## HgCd$_5$S$_3$TeSe$_2$ (Cm), ε$_{biax}$ = -2.4% in the (001) plane
r²SCAN results
strain energy: 7.128 meV atom⁻¹
mean biaxial stress (tension positive): -1.606 GPa

## WTeO$_6$ (P6/mmm), ε$_{biax}$ = +1.2% in the (11-20) plane
PET-OMat-S (machine-learned potential) results
strain energy: 5.177 meV atom⁻¹
mean biaxial stress (tension positive): 4.426 GPa

## Ti$_2$Zr$_2$CN$_3$ (R3m), [0001] axis strained uniaxially by -1.2%
CHGNet 0.3.0 (machine-learned potential) results
strain energy: 0.851 meV atom⁻¹
applied uniaxial stress (σ > 0 for tension): -2.012 GPa

## Co$_4$Fe$_2$Si$_3$Ge (Pmm2), [001] axis strained uniaxially by +2%
PET-OMat-S (machine-learned potential) results
strain energy: 3.278 meV atom⁻¹
applied uniaxial stress (σ > 0 for tension): 4.120 GPa

## Ca3Ga2O6 (I4/mmm), +1% uniaxial strain along [100]
SCAN results
strain energy: 0.159 meV atom⁻¹
applied uniaxial stress (σ > 0 for tension): 0.526 GPa

## PtRu$_7$ (Fmm2), +2% [010] uniaxial strain, lateral dimensions fixed
GFN1-xTB (tight binding) results
strain energy: 6.948 meV atom⁻¹
applied uniaxial stress (σ > 0 for tension): 6.322 GPa

## Ag$_8$Au (I4/mmm), under biaxial strain of +1.5% in the (001) plane, other dimensions fixed
GFN1-xTB (tight binding) results
strain energy: 5.823 meV atom⁻¹
mean biaxial stress (tension positive): 3.086 GPa

## Nb$_2$TaSi$_2$ (P4/mbm), ε$_{biax}$ = -0.8% in the (110) plane
MACE-MPA-0 (machine-learned potential) results
strain energy: 2.614 meV atom⁻¹
mean biaxial stress (tension positive): -3.401 GPa

## Hf$_2$CAs (P6$_3$/mmc), ε$_{biax}$ = +1% in the (0001) plane
PET-MAD-S 1.6 (machine-learned potential) results
strain energy: 2.876 meV atom⁻¹
mean biaxial stress (tension positive): 2.889 GPa

## cubic potassium hexabromotellurate(IV), [001] axis strained uniaxially by -1%
r²SCAN results
strain energy: 0.148 meV atom⁻¹
applied uniaxial stress (σ > 0 for tension): -0.136 GPa

## zinc monoselenide, +3.6% [110]/[001] shear strain
Stillinger-Weber (force field) results
strain energy: 2.814 meV atom⁻¹
shear stress component: 1.114 GPa

## SnMn$_3$ (Fm-3m), -4.5% [001] uniaxial strain, lateral dimensions fixed
HSE06 results
remark: not the ground state; doubtful
strain energy: 7.444 meV atom⁻¹
applied uniaxial stress (σ > 0 for tension): -3.245 GPa

## In4GaAlAs6 (Cm), +0.8% biaxial strain in the (001) plane
GGA-PBEsol results
strain energy: 1.153 meV atom⁻¹
mean biaxial stress (tension positive): 0.919 GPa

## Mo$_3$WTa (Cm), ε$_{biax}$ = -3.6% in the (001) plane
EAM (force field) results
strain energy: 59.16 meV atom⁻¹
mean biaxial stress (tension positive): -16.52 GPa

## PbMg$_3$SrN$_4$ (Cm), [001] axis strained uniaxially by -1.5%
GGA-PBEsol results
strain energy: 1.945 meV atom⁻¹
applied uniaxial stress (σ > 0 for tension): -1.093 GPa

## Cu$_4$BaP$_2$ (R-3m), ε$_{biax}$ = -2% in the (0001) plane
PET-OMat-S (machine-learned potential) results
strain energy: 7.957 meV atom⁻¹
mean biaxial stress (tension positive): -3.969 GPa

## beta-trilithium tantalate (C2/c), [001] axis strained uniaxially by +1%
r²SCAN results
strain energy: 0.335 meV atom⁻¹
applied uniaxial stress (σ > 0 for tension): 1.617 GPa

## hanawaltite (Hg$_7$O$_3$Cl$_2$), ε$_{biax}$ = +1% in the (001) plane
GGA-PBEsol results
strain energy: 0.886 meV atom⁻¹
mean biaxial stress (tension positive): 0.649 GPa

## Pb4SnS4Te (I4mm), +1% uniaxial strain along [100]
PET-OMAD-S (machine-learned potential) results
strain energy: 0.344 meV atom⁻¹
applied uniaxial stress (σ > 0 for tension): 0.393 GPa

## potassium antimony hexafluoride (Fm-3m), [001] axis strained uniaxially by +1.5%
PET-MAD-S 1.6+D3(BJ) (machine-learned potential) results
strain energy: 0.811 meV atom⁻¹
applied uniaxial stress (σ > 0 for tension): 0.724 GPa

## MgCdSe2 (Amm2), -0.5% biaxial strain in the (100) plane
PET-OMat-S (machine-learned potential) results
strain energy: 0.151 meV atom⁻¹
mean biaxial stress (tension positive): -0.162 GPa

## SnCdPb$_2$S$_4$ (P4mm), ε$_{biax}$ = +1.5% in the (001) plane
PET-OMat-S (machine-learned potential) results
strain energy: 4.218 meV atom⁻¹
mean biaxial stress (tension positive): 1.718 GPa

## tellurium (P3$_1$21), [0001] axis strained uniaxially by +1.2%
GGA-PBEsol results
remark: doubtful: it relaxed to a cell whose proportions differ from the given one's by over 8%
strain energy: 0.814 meV atom⁻¹
applied uniaxial stress (σ > 0 for tension): 0.700 GPa

## MoTiZr$_2$N$_4$ (P2/m), ε$_{biax}$ = +1.5% in the (100) plane
PET-MAD-S 1.6 (machine-learned potential) results
strain energy: 5.254 meV atom⁻¹
mean biaxial stress (tension positive): 5.194 GPa